| Compound | Symmetry | System | Theory | Remark | b(⁹¹Zr) (axial hf coupling, A∥ = a + 2b) [MHz] |
|---|---|---|---|---|---|
| monoclinic ZrO2 | P21/c, monoclinic | defect pair of Nb on the Zr site and Ga on the Zr site, charge +1, spin 1/2, about C1 symmetry, nucleus: Zr with 7 O at 2.04 to 2.27 Å, 2.27 Å from the atom with the most spin | r2SCAN on HSE06 geometries | a lower, rearranged state exists; the isotropic part lacks core polarization; in a test radical the isotropic part was over 25% off the all-electron value | 0.64 |